Calculated properties

fluorinated monoclinic HfO2(001), with 7.6 bridging F per nm², C atom (bonded to 3 H and N; one of 6 alike) of intact adsorbed HfCp(NMe2)3, coverage 0.95 per nm²; r²SCAN ΔSCF on r²SCAN+rVV10 geometries (remark: its lab check passed, but had no case like this; one of several forms of this termination; the surface is metastable, as it has a lower form); core-level C 1s binding energy (from the vacuum level of the adsorbate-free surface, calibrated to one measured line) 290.68 eV
bare (100) face of TiN, C atom (in CH3Al; bonded to 3 H and Al, and to Ti of the surface) of the adsorbed product of the step AlMe2* → AlMe* + Me* (earlier: AlMe3 monomer dissociates at its bond to Me), coverage 0.86 per nm²; r²SCAN ΔSCF on r²SCAN+rVV10 geometries (remark: its lab check passed, but had no case like this; the program warned about the relaxation's electronic state; the product may have lower forms); core-level C 1s binding energy (from the Fermi level, calibrated to one measured line) 283.95 eV